According to ωB97X-D3(BJ), gaseous Rh(acac)(CO)⁺ (doublet, cation of: (acetylacetonato)(carbonyl)rhodium) has a vibrational zero-point energy of 3.334 eV.
At the r2SCAN ΔSCF level, an In atom (with a share of the trapped electrons; neighbours O at 2.13, 2.14, 2.16, 2.31 and 2.61 Å; nearest metal In at 2.96 Å; 3.09 Å from the defect) at interstitial H (charge -1; as a hydroxyl; nearest metals In at 2.4 Å, In at 2.5 Å, Ga at 2.8 Å, In at 2.9 Å and In at 3.0 Å) in In-Ga-O in the amorphous phase (In:Ga at. ratio 1:1) (remark: not checked against measurements; a learned potential made the glass; it may ionize in a larger cell; metals trap two of the electrons, and in HSE06 such forms are almost never as stable as charge +1; includes a lasting rearrangement of the glass; without the cell's charged background, about 0.2 eV higher per unit of positive charge) shows an In 3d XPS binding energy shift vs. the mean over In atoms in the defect-free film of -0.65 eV.
According to PBEsol + transition-state theory with r2SCAN vibrations, Re₂Al in I4/mmm, tetragonal (0.2 at.% excess Al) (remark: the same calculation in r2SCAN missed its lab check on diffusion in compounds; a lower path may exist) has an activation energy for net-transport (non-tracer) diffusion of Re along the c axis at 300 °C of 5.60 eV, a log₁₀(D_c / cm² s⁻¹) for net Re transport at 100 °C (non-tracer) of -77.2, a log₁₀(D_c / cm² s⁻¹) for net Re transport at 300 °C (non-tracer) of -50.8 and a log₁₀(D_c / cm² s⁻¹) for net Re transport at 400 °C (non-tracer) of -43.5.
According to HSE06 (partly with r2SCAN force constants) + T-matrix and Boltzmann transport, Fe_Ga in ZnInGaO₄ in R3m, rhombohedral (ordered model, charge +1, 4 unpaired electrons, no free-carrier scattering, 1e20 defects/cm³, averaged over directions) (remark: the same calculation in r2SCAN missed its lab check on dopants that give free carriers; the defect's scattering is probably a little low; leaves out scattering by the defect's spin or reorientation; the change in the bonds probably reaches beyond the atoms calculated; the real, disordered material conducts heat much less well) has a thermal conductivity (lattice part, 200 K) of 42.1 W/(m·K), a thermal conductivity (lattice part, 400 K) of 17.2 W/(m·K) and a thermal conductivity (lattice part, 600 K) of 10.8 W/(m·K).
At the ωB97M-V/SMD//B3LYP-D4 level, the second transition state in the aqueous cleavage of the Si-O bond of Si(CH3)(OH)2-OSi(OH)3 (a cluster model of a low-k organosilicate) by HF (3 further explicit waters, etchant at 1 mol/L, associative path; at this point: Si-O breaks and H transfer) shows a WBI(Si–O_leaving) of 0.41, a net atomic charge of the silicon centre from intrinsic atomic orbitals of 1.83 e and a q_IAO(leaving O) of -0.96 e.
According to PBEsol ΔSCF on r2SCAN+rVV10 geometries, a Cl atom (bonded to Hf, and to Ta of the surface; one of 4 alike) of intact adsorbed HfCl4 on bare cubic TaN(100), distorted (coverage 0.65 per nm²) (remark: not checked against measurements; the thin slab distorts; the surface is metastable, as it has a lower form; the slab is probably too thin, so it may be 0.4 eV off) has a ΔBE(Cl 2p3/2) vs. Cl bonded to Hf in HfCl₄(g) (adsorbate-free surface work function Φ added) of -2.81 eV.
According to r2SCAN, Pd16S7 in I-43m has a lattice parameter a of 8.987 Å. Experimentally, it has a = 8.954 Å (cubic, X-ray diffraction).
At the r2SCAN+rVV10//rev-vdW-DF2 level, IrI3 adsorbed on Ir(111) (remark: the same calculation in rev-vdW-DF2 missed its lab check) shows an adsorption energy E_ads (negative = bound) of -6.66 eV and an E_form (ref. Ir(s), HI(g), H₂(g)) of -4.69 eV.
At the scalar-relativistic CCSD(T) level, a free pair of neutral phosphorus and lutetium atoms (lowest electronic state found, relative to the separate atoms) (remark: not checked against measurements; less sure, as one determinant describes the pair poorly) shows an E_int at R = 1.4 Å of 20.20 eV.
At the HSE06 on r2SCAN geometries level, an O atom (bonded to 2 In and 1 Zn at 1.89 to 2.14 Å) in a-In–Ga–Zn–O with cation ratio In:Ga:Zn = 2:1:1 (defect-free, quenched sample 1) (remark: such values missed their lab check; a learned potential made the glass) shows an electric quadrupole coupling constant C_Q of the O-17 nucleus of 4.67 MHz.
According to transition-state theory on rev-vdW-DF2//r2SCAN+rVV10, the reaction O-[C4H12NSi]* + HfCl4 → O-HfCl3* + [C4H12NSi]Cl at a full inhibitor layer of bis(dimethylamino)dimethylsilane (bound by SiMe2(NMe2)2 + H* → SiC4H12N* + C2H7N; 0.7 per nm²) on SiOCH model surface of methylated a-SiO₂ (2.8 Si-CH₃/nm², 1.4 OH/nm²) (1.45 nm² cell, gas at 10 Pa) (remark: not checked against measurements; one patch of a glass that a learned potential made; the slab may have a lower form; with estimated vibrations) has a base-10 logarithm of the unimolecular rate constant from the adsorbed state in s⁻¹ at 250 °C of -4.3.
At the r2SCAN+rVV10 level, a slab model of the tetragonal ZrO₂ (100) surface (P42/nmc, free-standing, 8 cation layers) (indexed on a 3.6 × 3.6 × 5.2 Å cell, at +1.5% biaxial strain, bare) (remark: not checked against measurements) shows a relative energy of the identically strained bulk counterpart (unstrained monoclinic P21/c bulk taken as zero) of 74.3 meV per cation.